Calculated properties

We ran LAK on r2SCAN geometries on an O atom (bonded to 3 In and 1 Ga; 2.85 Å from the defect) at an O vacancy holding one H (charge -1; as H on metal; the missing O was bonded to 2 In and 2 Ga; nearest metals Ga at 2.3 Å, In at 2.3 Å, Ga at 2.5 Å, In at 2.7 Å and Ga at 2.8 Å) in In-Ga-O in the amorphous phase (In:Ga at. ratio 1:1) (remark: such values missed their lab check; a learned potential made the glass; it may ionize in a larger cell; metals trap two of the electrons, and in HSE06 such forms are almost never as stable as charge +1) and found that its oxygen-17 quadrupolar coupling C_Q is -3.14 MHz.

We ran harmonic transition-state theory on optB88-vdW//rev-vdW-DF2 on *WOI<sub>3</sub> → *WI<sub>3</sub> + *O over W(110) (remark: the same calculation in rev-vdW-DF2 missed its lab check on barriers; a bond is so stretched that an adsorbate may be little more than its pieces; further bonds break past the saddle) and found that its log10 of the backward rate constant in site⁻¹ s⁻¹ at 300 °C and unit coverages is 4.3.

We ran PBE0-D3(BJ)/SMD//B3LYP-D4 with 12 explicit outer waters on the aqueous equilibrium [ScCl(H2O)5]²⁺ + Cl⁻ ⇌ [ScCl2(H2O)5]⁺ (remark: the same calculation in ωB97M-V/SMD missed its lab check; the method's mean absolute error on like measurements is 3.3 log units) and found that its base-10 logarithm of the binding constant K at 25 °C is -2.4.

When Al(CH3CH(CH2)CH3)2I adsorbed on Al-terminated D023-ZrAl3(110) is calculated with rev-vdW-DF2 (remark: this method missed its lab check on binding energies; some starts fell apart, so it may be short-lived), the harmonic Gibbs free energy of adsorption at 10 Pa and 200 °C is -0.15 eV, the harmonic Gibbs free energy of adsorption at 10 Pa and 300 °C is 0.15 eV and the harmonic Gibbs free energy of adsorption at 10 Pa and 400 °C is 0.44 eV.

When O interstitial close to the Si(001)/HfO<sub>2</sub> interface (7.1 Å into the amorphous HfO2 from interface 2, the lower (001) face of Si against HfO2, bonded to 2 Hf + 1 O at charge 0, bonded to 3 Hf at charge -2) is calculated with HSE (remark: one site in one model; its depth differs with its charge), the net spin magnetic moment in charge state -2 is 0.00 Bohr magnetons, the shortest bond distance from the O atom, to a neighbouring Hf, charge state -2 is 1.934 Å and the net atomic charge on the O atom from IAO population analysis, charge state -2 is -0.72 e.

We ran r²SCAN on the N<sub>S</sub> defect in molybdenite (MoS<sub>2</sub>) (P6<sub>3</sub>/mmc) (2H polytype, at the measured lattice, charge -1, C3v symmetry, local vibrational mode: the highest of 3) and found that its proportion of the vibrational mode's kinetic energy localised on the nitrogen of the defect is 0.87, its squared amplitude of the normalized mass-weighted eigenvector on a Mo atom 2.02 Å from the defect N, largest of 3 such values is 0.02, its 2nd largest fractional contribution to the mode kinetic energy among the 3 Mo neighbours 2.02 Å away from the N of the defect is 0.02, its 3rd highest kinetic energy distribution (KED) fraction among the 3 molybdenum atoms 2.02 Å from the defect's nitrogen is 0.02 and its polar angle θ of the displacement relative to c (defect N) is 1 °.

We ran HSE06 (relaxed in HSE06) on H interstitial in 4:1:1 (In:Sn:Zn) amorphous In-Sn-Zn oxide (site-averaged value) (remark: a learned potential made the glass; not checked against measurements; only 5 of 18 sites gave a value; in r2SCAN it would probably ionise first at some sites; a larger cell would probably lower r2SCAN's barrier at most sites) and found that its E<sub>a</sub>,min of the single hop from H on metal to hydroxyl, q = -1 is 0.83 eV.

We ran r2SCAN with semicore states on a Zn atom (bonded to 5 O at 1.91 to 2.46 Å) in a-InGaZnO (In:Ga:Zn = 1:1:4) (defect-free, melt-quenched sample 6) (remark: such values missed their lab check; a learned potential made the glass) and found that its ⁶⁷Zn quadrupole coupling C_Q (eQV_zz/h) is 21.7 MHz.

We ran transition-state theory on RPBE//r2SCAN+rVV10 on the reaction Bi (adatom) + Si (top layer) → Bi (top layer) + Si (adatom) (an adatom's exchange into the top layer) on biaxially strained (−1.5%) clean Si(001)-(2×1) (surface cell area 2.29 nm²) (remark: not checked against measurements; a structure isn't fully relaxed; its electronic state is in doubt; may be too high, as neighbouring dimers tilt alike at a saddle) and found that its log10 k (k in s⁻¹) at 400 °C is 2.9, its log10 k (k in s⁻¹) at 600 °C is 5.3, its log10 k (k in s⁻¹) at 800 °C is 6.7 and its log10 k (k in s⁻¹) at 1000 °C is 7.7.

We ran RPBE on r2SCAN+rVV10 geometries on one Ti atom on free-standing pristine monolayer 1H-MoS2, at 4% biaxial tension (remark: the same calculation in r2SCAN+rVV10 missed its lab check) and found that its binding energy at the most stable site, relative to the free atom (positive = bound) is 2.45 eV.

We ran r²SCAN on F<sub>O</sub>–H<sub>i</sub> in HfZrO<sub>4</sub> (Pc) (O position, neighbour shell 1 Hf + 2 Zr averaging 2.11 Å, spin moment 1 μB at q = +1, 0 μB at q = 0, metastable at q = +1) (remark: one charge is never the lowest (negative U)) and found that its ΔQ in the one-dimensional configuration coordinate diagram (+1/0) is 3.41 amu^½ Å and its maximum atomic displacement between charge states +1 and 0 is 0.53 Å.

When an O atom (bonded to 3 Ga and 1 Zn; 3.61 Å from the defect) at an O vacancy with one H 2.9 Å away (charge -1; as H on metal; the missing O was bonded to 1 In and 2 Ga; the metals nearest to the vacant site are Ga at 1.4 Å, Ga at 1.6 Å, In at 2.2 Å, Ga at 2.8 Å and Ga at 3.5 Å) in amorphous In-Ga-Zn oxide (In:Ga:Zn = 2:3:1) is calculated with HSE06 on r2SCAN geometries (remark: such values missed their lab check; a learned potential made the glass; metals trap two of the electrons, and in HSE06 such forms are almost never as stable as charge +1), the oxygen-17 quadrupolar coupling C_Q is 2.06 MHz.

We ran rev-vdW-DF2//r2SCAN+rVV10 on initially bare Co(0001), after adsorbing 19.0 H per nm² (0.63 nm² cell) (remark: its electronic state is in doubt; r2SCAN+rVV10 missed its lab check on level shifts) and found that its work function Φ is 5.08 eV and its work function change relative to the unmodified surface is -0.16 eV.

We ran PBEsol ΔSCF on r2SCAN+rVV10 geometries on an F atom (bonded to 3 Mg of the surface) of reacted XeF2 (split into Xe (with no bond to the surface) and 2 × F (on Mg)) on bare MgO(100) surface (surface coverage 0.71 nm⁻²) (remark: its lab check passed, but had no case like this; other products may be lower) and found that its BE(F 1s) relative to E<sub>vac</sub> of the surface prior to adsorption (single-line experimental calibration) is 689.41 eV.

We ran LAK on r2SCAN geometries on an O atom (bonded to 2 In, 1 Ga and 1 Zn; to 1 In, 1 Ga and 1 Zn without the defect; 2.88 Å from the defect) at an O vacancy (charge 0; the missing O was bonded to 1 In, 1 Ga and 2 Zn; nearest metals Ga at 1.6 Å, In at 1.6 Å, Zn at 2.7 Å, Zn at 2.9 Å and Ga at 3.1 Å) in a-InGaZnO (In:Ga:Zn = 1:1:2) (remark: such values missed their lab check; a learned potential made the glass) and found that its oxygen-17 quadrupolar coupling C_Q is 1.58 MHz.

We ran PBEsol on r2SCAN geometries on interstitial C (2.1 Å into the monoclinic HfO2(010) from the electrode's outer plane; nearest its centre are C at 0.0 Å, Ti at 1.9 Å and Hf at 2.1 Å) in a stack of monoclinic HfO<sub>2</sub>(010) sandwiched between TiN(001) electrodes (remark: atoms' shifts narrowly missed their lab check; one small model of the interface; the stack has a lower, rebuilt form; includes a wider rearrangement of the stack; atoms move off their sites) and found that its defect-induced chemical shift of the oxygen 1s binding energy (initial state, one atom, higher-valued of 2 environments at 2.8 Å from the defect centre) is 0.16 eV, its N 1s ΔBE due to the defect (initial state, single atom, r = 2.8 Å from the defect centre) is -0.21 eV, its N 1s ΔBE due to the defect (initial state, single atom, r = 2.9 Å from the defect centre) is 0.12 eV, its N 1s ΔBE due to the defect (initial state, single atom, r = 3.0 Å from the defect centre) is -0.18 eV, its initial-state ΔBE(O 1s) due to the defect (avg. of 2 atoms, 3.1 Å from defect center) is -0.41 eV and its N 1s ΔBE due to the defect (initial state, single atom, r = 3.1 Å from the defect centre) is -0.49 eV.

When SiH<sub>2</sub> adsorbed on Si-terminated IrSi(011) (axes b < a < c) precovered with 15.3 Si per nm² (1.57 nm² surface supercell) is calculated with RPBE//rev-vdW-DF2 (remark: the same calculation in rev-vdW-DF2 missed its lab check on clean surfaces; the surface itself rearranges; an adsorbed state may be short-lived; the layer is metastable), the weakening of adsorption relative to the clean surface (positive if weaker) is 0.51 eV.

We ran HISS + one-dimensional multiphonon theory with HSE06 coupling on the Vac<sub>Ti</sub> defect in anatase (TiO<sub>2</sub>) (M<sub>tot</sub> = 1 μ_B at q = -1, M<sub>tot</sub> = 0 μ_B at q = -2, metastable state at q = -1) (remark: one charge is never the lowest (negative U); the host also self-traps holes; from an extrapolated curve; near or past the s-wave limit, so it only shows fast capture; such values missed their lab check badly, and real capture can be far faster) and found that its hole capture cross-section σ<sub>p</sub> at room temperature via direct multiphonon emission, defect charge q = -2 before capture is 2.5e-14 cm².

When the band of the C-C stretch of CH3 bonded to C (the lower in wavenumber of 2 such; one mode per cell) at the reacting site after the step O-HfCl3* + iPrOH → O-HfCl2(OiPr)* + HCl (earlier: HfCl4 binds at O-H and loses Cl as HCl) on α-cristobalite SiO<sub>2</sub>(101) slab bearing 4.9 single silanols (≡Si-OH) per square nanometer of surface (1.6 nm² supercell) is calculated with r2SCAN+rVV10 (remark: the product may have lower forms), the average length of the stretching bonds is 1.517 Å, the Cartesian spring constant between the bonded atoms along the internuclear axis is 18.4 eV/Å² and the weight of the assigned motion in the band is 75 %.

When a Ga atom (bonded to 5 O; 3.90 Å from the defect) at an O vacancy holding one H (charge -1; as H on metal; the missing O was bonded to 2 In and 1 Ga; nearest metals Ga at 1.9 Å, In at 2.1 Å, In at 2.3 Å, In at 3.2 Å and Ga at 3.3 Å) in In-Ga-O in the amorphous phase (In:Ga at. ratio 2:1) is calculated with r²SCAN (remark: not checked against measurements; a learned potential made the glass; metals trap two of the electrons, and in HSE06 such forms are almost never as stable as charge +1; without the cell's charged background, about 0.2 eV higher per unit of positive charge; with the core hole its sign may differ), the initial-state Ga 1s core-level binding energy shift relative to the Ga average in the defect-free film is 0.01 eV and the initial-state chemical shift of the Ga 1s XPS binding energy from the same atom's defect-free value is 0.35 eV.

We ran r2SCAN+rVV10 on rescaled r2SCAN geometries on the B<sub>i</sub> defect in HfC (Fm-3m) (energetically preferred site, B with 3 C and 1 Hf neighbors, B<sub>2</sub>H<sub>6</sub> as the B source, H<sub>2</sub> released) (remark: not checked against measurements) and found that its solution energy without ZPE correction is 3.01 eV and its ZPE-corrected solution energy (ZPE from r2SCAN) is 2.69 eV.

We ran r²SCAN on a Ga atom (bonded to 4 O; 2.57 Å from the defect) at interstitial H (charge -1; as a hydroxyl; nearest metals Ga at 2.4 Å, Ga at 2.5 Å, Ga at 2.6 Å, Ga at 2.6 Å and Ga at 2.9 Å) in Ga-Zn-O in the amorphous phase (Ga:Zn at. ratio 5:1) (remark: such values missed their lab check; a learned potential made the glass; metals trap two of the electrons; includes a lasting rearrangement of the glass) and found that its ⁷¹Ga QCC (C_Q) is 13.1 MHz and its asymmetry η<sub>Q</sub> of the quadrupole coupling tensor is 0.39.

When dissociation of adsorbed SiH<sub>2</sub>I<sub>2</sub> into SiH<sub>2</sub>I* and I* on Si-terminated NiSi<sub>2</sub>(111) bearing 1.7 PF<sub>3</sub> per nm² (1.15 nm² surface supercell) is calculated with rev-vdW-DF2 (remark: this method missed its lab check on clean surfaces' barriers; only an estimate, as no saddle converged; it binds differently on the clean surface), the transition-state destabilisation relative to the clean surface, both energies referenced to the gas (positive = less stable) is -0.17 eV.

We ran GGA-PBEsol on the band of the Al-N stretch of NH2 bonded to Al and Hf (one mode per cell) at the reacting site before the step N-H* + N-Hf(NH2)3* → (N)2Hf(NH2)2* + NH3 (earlier: HfCl4 binds at N-H and loses Cl as HCl, then NH3 replaces the grafted group's Cl with NH2, releasing HCl (three times)) on AlN(10-10) with NH<sub>2</sub> and H coadsorbed one per site on all first-layer Al and N atoms respectively (0.9 nm² supercell) (remark: another conformer than in r2SCAN+rVV10) and found that its harmonic wavenumber is 656 cm⁻¹.

When lanthanum and gadolinium co-doped monoclinic Hf<sub>0.5</sub>Zr<sub>0.5</sub>O<sub>2</sub> (P21/c) on 6.25% and 6.25% of cation sites respectively, with 3.12% of O sites vacant for charge compensation (σ = 0, single SQS configuration, Hf<sub>14</sub>Zr<sub>14</sub>La<sub>2</sub>Gd<sub>2</sub>O<sub>62</sub>) is calculated with HSE06 on r2SCAN+rVV10 geometries (remark: not checked against measurements; 4f levels left out), the highest occupied level relative to that of the polar Pca2_1 phase, aligned at the anions is 0.08 eV and the conduction band edge relative to that of the polar Pca21 phase, with levels aligned at the anions is -0.29 eV.

We ran r2SCAN-D4/SMD//B3LYP-D4 with no outer waters on the aqueous conversion of [Cr(C2H4NO2)2(H2O)2]⁺ (octahedral, quartet, ligand bound by 2 amine N and 2 carboxyl O) to [Cr(C2H4NO2)(C2H5NO2)(OH)(H2O)2]⁺ (octahedral, quartet, ligand bound by 1 amine N and 2 carboxyl O, protonated at amine N) (balanced by liquid water; ligand, in any protonation state: glycinate) (remark: not checked against measurements) and found that its standard-state Gibbs free energy change (25 °C) is 21.3 kJ/mol.

We ran G0W0@ωB97X-D3(BJ)//ωB97X-D3(BJ) on gaseous AlH2(NMe2) (name: (dimethylamido)dihydridoaluminium) (remark: not checked against measurements) and found that its binding energy of occupied level 8 counted down from the HOMO, degenerate levels counted once is 15.6 eV, its binding energy of occupied level 9 counted down from the HOMO, degenerate levels counted once is 16.4 eV, its binding energy of occupied level 10 counted down from the HOMO, degenerate levels counted once is 20.4 eV, its binding energy of occupied level 11 counted down from the HOMO, degenerate levels counted once is 23.0 eV and its binding energy of occupied level 12 counted down from the HOMO, degenerate levels counted once is 27.5 eV.

We ran ωB97M-V//ωB97X-D3(BJ) on the gas-phase electron-impact dissociative ionization e + Ru(PF<sub>3</sub>)<sub>5</sub> → Ru(PF<sub>3</sub>)<sub>4</sub>⁺ + PF<sub>3</sub> + 2e (remark: not checked against measurements) and found that its thermodynamic threshold energy at 0 K is 9.23 eV.

When CH<sub>3</sub>CHOH(ads) on Rh(111) with an initial EtCp coverage of 1.9 per nm² (1.57 nm² surface supercell) is calculated with r2SCAN+rVV10//rev-vdW-DF2 (remark: the same calculation in rev-vdW-DF2 missed its lab check on clean surfaces; the slab's lower magnetic state isn't used), the reaction energy to form it from the gases CH<sub>4</sub>, H<sub>2</sub>O and H<sub>2</sub> is 1.62 eV.

We ran HSE on a Si dangling bond (backed by three C) with added OH near the interface of SiO2 on the polar faces of 4H-SiC (model 3) (0.7 Å into the 4H-SiC from interface 1, the Si face, (0001), of 4H-SiC against SiO2) (remark: one site in one model; shallow levels aren't counted; a lower structure may be missing; its depth differs with its charge) and found that its equilibrium defect charge for any Fermi-level position in the band gap of 4H-SiC is 0.00 e.

We ran r2SCAN+rVV10 on SiMe3(NMe2) adsorbed on Si(100)-(2×1), with one Br on each dimer atom (coverage 0.85 per nm², intact) and found that its Q<sub>Bader</sub>(adsorbate), net is 0.03 e and its vacuum level shift ΔE<sub>vac</sub> due to adsorption is -0.24 eV.

When the etch reaction CaF2(s) + 2 pyridine(g) → CaF2(py)2(g) (py = pyridine) of CaF<sub>2</sub> (bulk) (Fm-3m) is calculated with ωB97M-V//r2SCAN+rVV10 (remark: only r2SCAN+rVV10 has a lab check's verdict), the ΔE<sub>rxn</sub> per atom removed (overall reaction) is 2.53 eV.